First-principles data

formula & system & theory & remark & result \\
\hline
hydroxylated α-cristobalite SiO$_{2}$(101) with 4.9 single silanols per nm² & reaction O-Hf(OMe)3* + H2S → O-Hf(OMe)2(SH)* + MeOH (co-reactant's ligand exchange; following O-H* + Hf(OMe)4 → O-Hf(OMe)3* + MeOH; the grafted Hf is bonded to one O and one OH of the surface), 1.63 nm² surface cell & HSE06-D3(BJ)//r2SCAN+rVV10 & r2SCAN+rVV10 missed its lab check on barriers & transition-state energy relative to the adsorbed state 0.22 eV; TS energy vs. separated reactants -0.19 eV; activation energy of the reverse reaction starting from the adsorbed products 0.41 eV; effective energy barrier including the desorption step (largest climb from any state to any later state) 0.79 eV \\
amorphous InGaZnO$_{4}$ (a-InGaZnO$_{4}$) & In atom (bonded to 6 O; 3.92 Å from the defect) at an O vacancy holding two H (charge +2; as one H on metal and a hydroxyl; the missing O was bonded to 2 Ga and 1 Zn; nearest metals Ga at 1.8 Å, Ga at 1.9 Å, Zn at 2.5 Å, Zn at 3.9 Å and Ga at 3.9 Å) & r2SCAN & such values missed their lab check, which had only other elements; a learned potential made the glass & ¹¹⁵In C_Q -262 MHz; quadrupolar asymmetry parameter η$_{Q}$ 0.73 \\